Simulation summary

When orthorhombic Cd3Pb3STe5 (space group Pmmm) is calculated with r²SCAN, the electronic density of states near the Fermi level (within about 0.4 eV) is 0.139 states/eV per atom. We ran DFT-LDA on 4H-SnS2 (space group P63mc) and found that its V/N is 21.6 Å3/atom.